Computed values

Task: estimate the r2SCAN+rVV10 result for wurtzite AlN co-doped with Sr (12.5% of cation sites) and Sn (12.5% of cation sites) (fully relaxed, single Al₃₆Sr₆Sn₆N₄₈ SQS, single domain).
Answer: frozen-ion piezoelectric constant e33 -0.46 C/m², e33 − e33^(0), with e33^(0) the clamped-ion term 1.57 C/m² and C33 at fixed internal atomic coordinates 398 GPa

Q: What does r2SCAN+rVV10 give for polar orthorhombic (Pca21) HfO2 with Gd on 6.25% of the cation sites, Ti on 3.12% of the cation sites and compensating vacancies on 1.56% of the O sites (stress-free, one quasi-random Hf29Gd2TiO63 cell, single domain, axis 1 the long one and 3 along the polarization as counted from fluorite)?
A: The frozen-ion piezoelectric constant e33 is 0.57 C/m², the e33 − e33^(0), with e33^(0) the clamped-ion term is -1.75 C/m² and the C33 at fixed internal atomic coordinates is 445 GPa.

Task: estimate the r2SCAN+rVV10 result for Ti-doped polar orthorhombic Hf₀.₅Zr₀.₅O₂ (Pca2₁) with Ti on 6.25% of cation sites ((111) layer strained biaxially by +3%, random alloy modelled by a single Hf₁₅Zr₁₅Ti₂O₆₄ SQS, no domain walls, long axis as 1 and polarization direction as 3, fluorite taken as the nonpolar reference) (remark: linear only in small strains; functionals disagree widely).
Answer: frozen-ion piezoelectric constant e33 0.55 C/m² and e33 − e33^(0), with e33^(0) the clamped-ion term -5.33 C/m²

Task: estimate the r2SCAN+rVV10 result for wurtzite AlN with Zn on 16.7% of the cation sites and Hf on 16.7% of the cation sites ((0001) film at +2% biaxial strain, one quasi-random Al32Zn8Hf8N48 cell, single domain).
Answer: frozen-ion piezoelectric constant e33 -0.46 C/m², e33 − e33^(0), with e33^(0) the clamped-ion term 3.18 C/m² and C33 at fixed internal atomic coordinates 388 GPa

Task: estimate the r2SCAN+rVV10 result for Y-substituted wurtzite GaN (16.7% cation-site substitution) (film orientation (0001), +1% biaxial strain, single quasi-random Ga₄₀Y₈N₄₈ supercell, mono-domain).
Answer: frozen-ion piezoelectric constant e33 -0.81 C/m², e33 − e33^(0), with e33^(0) the clamped-ion term 2.37 C/m² and C33 at fixed internal atomic coordinates 377 GPa

Task: estimate the r2SCAN+rVV10 result for Ga-substituted wurtzite AlN (66.7% cation-site substitution) (fully relaxed, single Ga₃₂Al₁₆N₄₈ SQS, single domain).
Answer: frozen-ion piezoelectric constant e33 -0.74 C/m², e33 − e33^(0), with e33^(0) the clamped-ion term 1.71 C/m² and C33 at fixed internal atomic coordinates 474 GPa

Q: What does r2SCAN+rVV10 give for polar orthorhombic (Pca2_1) Hf₀.₅Zr₀.₅O₂, Al on 12.5% of cation sites, Si on 6.25% of cation sites, compensating O vacancies on 3.12% of O sites (fully relaxed, one Hf₁₃Zr₁₃Al₄Si₂O₆₂ special quasirandom structure (SQS), single-domain, x_1 along the long axis and x_3 along P, with P referenced to fluorite) (remark: the polar phase is strongly distorted; functionals disagree widely)?
A: The frozen-ion piezoelectric constant e33 is 0.39 C/m² and the e33 − e33^(0), with e33^(0) the clamped-ion term is -1.90 C/m².

Q: What does r2SCAN+rVV10 give for wurtzite AlN with Ga on 50% of the cation sites (stress-free, one quasi-random Al24Ga24N48 cell, single domain)?
A: The frozen-ion piezoelectric constant e33 is -0.67 C/m², the e33 − e33^(0), with e33^(0) the clamped-ion term is 1.75 C/m² and the C33 at fixed internal atomic coordinates is 476 GPa.

Task: estimate the r2SCAN+rVV10 result for Sc-substituted wurtzite AlN (27.1% cation-site substitution) (film orientation (0001), 0% biaxial strain, single quasi-random Al₃₅Sc₁₃N₄₈ supercell, mono-domain).
Answer: frozen-ion piezoelectric constant e33 -0.51 C/m², e33 − e33^(0), with e33^(0) the clamped-ion term 2.75 C/m² and C33 at fixed internal atomic coordinates 382 GPa

Task: estimate the r2SCAN+rVV10 result for polar orthorhombic (Pca21) ZrO₂ with Al on 12.5% of the cation sites and compensating vacancies on 3.12% of the O sites, with the dopants filling adjacent cation planes in turn, normal to the polar phase's b axis (0 GPa, relaxed Zr₂₈Al₄O₆₂ supercell, single domain, 1-axis on the long axis, 3-axis on the polarization vector as defined from cubic fluorite) (remark: the polar phase is strongly distorted).
Answer: frozen-ion piezoelectric constant e33 0.41 C/m², e33 − e33^(0), with e33^(0) the clamped-ion term -1.13 C/m² and C33 at fixed internal atomic coordinates 447 GPa

Q: What does r2SCAN+rVV10 give for wurtzite AlN co-doped with Zn (8.33% of cation sites) and Ti (8.33% of cation sites) (film orientation (0001), -1% biaxial strain, single quasi-random Al₄₀Zn₄Ti₄N₄₈ supercell, mono-domain)?
A: The frozen-ion piezoelectric constant e33 is -0.61 C/m², the e33 − e33^(0), with e33^(0) the clamped-ion term is 2.12 C/m² and the C33 at fixed internal atomic coordinates is 466 GPa.

Task: estimate the r2SCAN+rVV10 result for wurtzite Al0.67Sc0.33N with Ca on 8.33% of the cation sites and O on 8.33% of the anion sites (stress-free, one quasi-random Al28Sc16Ca4N44O4 cell, single domain).
Answer: frozen-ion piezoelectric constant e33 -0.46 C/m², e33 − e33^(0), with e33^(0) the clamped-ion term 2.86 C/m² and C33 at fixed internal atomic coordinates 342 GPa

Task: estimate the r2SCAN+rVV10 result for wurtzite AlN:Mg,Zr (25 cation% Mg, 25 cation% Zr, substituted as whole cation columns along c) (σ = 0, Al₂₄Mg₁₂Zr₁₂N₄₈ supercell, monodomain).
Answer: frozen-ion piezoelectric constant e33 -0.39 C/m², e33 − e33^(0), with e33^(0) the clamped-ion term 3.20 C/m² and C33 at fixed internal atomic coordinates 359 GPa

Task: estimate the r2SCAN+rVV10 result for Er-substituted wurtzite AlN (16.7% cation-site substitution) (fully relaxed, single Al₄₀Er₈N₄₈ SQS, single domain).
Answer: frozen-ion piezoelectric constant e33 -0.49 C/m², e33 − e33^(0), with e33^(0) the clamped-ion term 2.29 C/m² and C33 at fixed internal atomic coordinates 413 GPa

Q: What does r2SCAN+rVV10 give for polar orthorhombic Hf₀.₇₅Zr₀.₂₅O₂ (space group 29) with cation-site La at 12.5% and compensating O vacancies on 3.12% of the O sublattice (fully relaxed, one Hf₂₁Zr₇La₄O₆₂ special quasirandom structure (SQS), single-domain, x_1 along the long axis and x_3 along P, with P referenced to fluorite) (remark: functionals disagree widely)?
A: The frozen-ion piezoelectric constant e33 is 0.46 C/m² and the e33 − e33^(0), with e33^(0) the clamped-ion term is -0.42 C/m².

Task: estimate the r2SCAN+rVV10 result for wurtzite GaN co-doped with Li (4.17% of cation sites) and Ti (8.33% of cation sites) (fully relaxed, single Ga₄₂Ti₄Li₂N₄₈ SQS, single domain).
Answer: frozen-ion piezoelectric constant e33 -0.94 C/m², e33 − e33^(0), with e33^(0) the clamped-ion term 1.77 C/m² and C33 at fixed internal atomic coordinates 436 GPa